[r²SCAN+rVV10] C10H14CoN8O2 (C2/m): crystal density = 1.60 g cm⁻³
[r²SCAN] cubic MgNi2Ga (Fm-3m): volume = 13 A^3/atom
[r²SCAN+U] GdVO3 (Pc): separation of the two highest valence bands in the VBM spin channel = 0.00 eV
[r²SCAN] trigonal NaCaCuF6 (P-31c): mean Bader charge on sodium atoms = 0.92 e, mean Bader charge on calcium atoms = 1.69 e, mean Bader charge on copper atoms = 1.75 e, mean Bader charge on fluorine atoms = -0.73 e
[r²SCAN] YTi2Ru3 (P4/mmm), 99Ru Mössbauer spectrum: mean isomer shift δ with respect to metallic ruthenium = -0.03 mm/s
[HSE06] trigonal Sn2PoS6 (P-31m): calculated bandgap = 1.9 eV
[r²SCAN] monoclinic Cs2SrP2O7 (C2/c): average Bader volume per Cs atom = 33.3 Å^3, average Bader volume per Sr atom = 17.5 Å^3, average Bader volume per P atom = 2.9 Å^3, average Bader volume per O atom = 17.0 Å^3
[r²SCAN] rhombohedral Pd4As3Se5 (R3): Se 4p orbital occupancy per atom = 4.3, band center ε_4p − E_F of occupied Se states = -4.22 eV
[r²SCAN+rVV10] C16H14AuI3N2S4 (P21/m): N 2p orbital occupancy per atom = 3.0, occupied N 2p band centre relative to the VBM = -6.80 eV, H 1s orbital occupancy per atom = 0.7, occupied H 1s band centre relative to the VBM = -6.19 eV, Au 5d orbital occupancy per atom = 9.6, occupied Au 5d band centre relative to the VBM = -2.68 eV
[r²SCAN+rVV10] tetragonal Ba4BiSbO (I4mm): mean Bader charge on barium atoms = 1.31 e, mean Bader charge on bismuth atoms = -1.88 e, mean Bader charge on antimony atoms = -1.88 e, mean Bader charge on oxygen atoms = -1.47 e
[GW (G₀W₀@r²SCAN)] MgInGaSe4 (I-4): calculated min. direct gap = 3.18 eV, quasiparticle renormalization factor Z at the VBM = 0.77, Z_CBM = 0.80, calculated energy gap including spin-orbit interaction = 3.05 eV, calculated lowest direct energy gap with spin–orbit effects = 3.05 eV
[r²SCAN] WFe3 (P4/mmm): local magnetic moment on W = -0.32 μB
[r²SCAN] orthorhombic Ta6Mo5Ga (Immm): real part ε_1 of the complex permittivity for 633 nm light = 0.27, optical dielectric constant (imaginary part, 633 nm) = 29
[r²SCAN] triclinic Cs3Ag2HP4O14 (P-1): electron mass parallel to the a-axis = 0.95 m_e
[r²SCAN] orthorhombic Sr2PdCuAs4 (Amm2): strontium 4d density of states at the Fermi energy per eV per strontium atom = 0.18, palladium 4d density of states at the Fermi energy per eV per palladium atom = 0.36, copper 3d density of states at the Fermi energy per eV per copper atom = 0.22, arsenic 4s density of states at the Fermi energy per eV per arsenic atom = 0.039, arsenic 4p density of states at the Fermi energy per eV per arsenic atom = 0.51
[r²SCAN] hexagonal Cu6AuSn (P-6m2): mean Bader charge on copper atoms = 0.06 e, mean Bader charge on gold atoms = -0.59 e, mean Bader charge on tin atoms = 0.25 e